{"compound": "Zn2CdHgS3Se", "space_group": "Amm2", "method": "hybrid DFT (HSE06)", "theoretical density [g/cm3]": 5.470, "mean NN distance [Å]": 2.429, "lattice constant a [Å]": 4.020, "cell parameter along the b axis [Å]": 8.083, "unit-cell edge length c [Å]": 11.56, "average bond length from Cd to its 4 closest atoms [Å]": 2.566}